Calculated properties

PtCo$_3$Rh$_2$Al$_6$ [Amm2, No. 38] by HSE06 (remark: doubtful: it includes the strain energy of another functional's geometry) -> alloy formation enthalpy from the Cmmm parent compounds PtCo$_5$Al$_6$ and PtRh$_5$Al$_6$ -39.08 meV atom⁻¹